First-principles data

Cs2KMoBrCl5 (I4mm) by optPBE-vdW => formation enthalpy -1.79 eV/atom
TiV2MoO10 (P4, tetragonal), neutral Cu interstitial, supercell size: 28 atoms, reference: pure elements by PBEsol => formation energy E_f 0.44 eV
W3Mo2S10 (Cm), sheet, 1 layer by HISS => calculated lowest direct band-gap energy E_dir 2.262 eV
TaRh2 (I4_1/amd, tetragonal), (001)-oriented surface, thickness t = 6.0 Å by HSE06 => DOS within ~0.2 eV of E_F 0.299 states/eV per atom
B2 RhGa (Pm-3m), (110) surface, 4.2 Å film by WC => DOS within ~0.2 eV of E_F 0.703 states/eV per atom
MgNi4O8 (R-3m), neutral Ni vacancy (site 2 of 2), 26-atom cell by r²SCAN (remark: doubtful: the moment doesn't fit the electron count, so bands are partly filled on this k-mesh) => total magnetic moment per cell 3.624 μ_B, highest spin moment of any atom 1.552 μ_B
yttrium disulfide (YS2) (P2_1/c, monoclinic) by r²SCAN => compression modulus 85 GPa
Ti2VFe (P4/mmm, tetragonal), (110)-oriented surface, thickness t = 4.1 Å by r²SCAN => γ_surf 2.19 J/m²
SrPtAs (P-6m2, hexagonal), (11-20)-oriented surface, thickness t = 8.5 Å by r²SCAN => γ_surf 0.99 J/m²
MgRh2Al (P4/mmm, tetragonal), (110)-oriented surface, thickness t = 10.6 Å by SCAN+rVV10 (remark: doubtful: it includes the strain energy of another functional's geometry) => γ_surf 2.36 J/m²
Ti2Rh (I4/mmm), Li substituting for Rh, 1 in 9 by PET-OMat-S (machine-learned potential) => ΔE_sub 2.15 eV
palladium diselenide (PdSe2) (Pa-3, cubic) by r²SCAN => Poisson's ratio (Hill) 0.419, speed of sound (longitudinal, polycrystalline) 3.933 km s⁻¹, S-wave velocity of the polycrystalline material 1.466 km s⁻¹, Debye temperature derived from elastic moduli 181.9 K
Ca4MgIn3 (R-3m) by PBEsol+D3(BJ) (remark: doubtful: it includes the strain energy of another functional's geometry) => formation enthalpy -0.44 eV/atom
ZrSn4S10 (C2/m) by HSE06+D3(BJ) => calculated lowest direct band-gap energy E_dir 2.005 eV, harmonic mean of the directional hole effective masses 0.677 m0
AgIn5 (I4/mcm), Pb substituting for In (9-fold site), 1 in 20 by SevenNet-l3i5 (machine-learned potential) => ΔE_sub 0.14 eV
TiSnS2Se2 (Imm2), (110) surface, 10.2 Å film by optB88-vdW (remark: doubtful: it includes the strain energy of another functional's geometry) => γ_surf 0.35 J/m²
Ag2CdGeSe2Te2 (C2, monoclinic), Ag-site Cu, 1-in-8 replacement by r²SCAN => a 13.60 Å, b-axis length 6.131 Å, length of lattice vector c 6.106 Å, mean dopant–neighbour distance over the 4 closest atoms 2.506 Å, change in average atomic volume -1.587 %
NaH3O2 (Pbca, orthorhombic), 2D sheet, 2L by HISS => electron effective mass 0.81 m0
Ag2Cu5 (I4/mmm, tetragonal) by EAM (force field) => compression modulus 138 GPa
Mg3Zn3S4Se2 (Cm), neutral Mg-on-Se antisite (next to 1 Mg and 3 Zn), 36-atom cell by r2SCAN0 => calculated largest E_g near the Fermi energy 2.679 eV, calculated HOMO-LUMO energy gap ΔE_HL 2.679 eV
CsCl-type YIn, neutral antisite Y on the In sublattice, Y-rich environment, 32 atoms per supercell by HSE06 (remark: doubtful: it includes the strain energy of another functional's geometry) => formation energy E_f 0.02 eV
PdAu14In (Amm2) by LDA => DOS within ~0.4 eV of E_F 0.286 states/eV per atom
Mo3RuIrPt (Amm2, orthorhombic), neutral antisite Ru on the Pt sublattice (site 1 of 2), supercell size: 36 atoms, reference: pure elements by MACE-MPA-0 (machine-learned potential) => formation energy E_f 0.43 eV
Ti3Ga (Pm-3m, cubic), (111)-oriented surface, thickness t = 6.9 Å by HISS => DOS within ~0.2 eV of E_F 1.006 states/eV per atom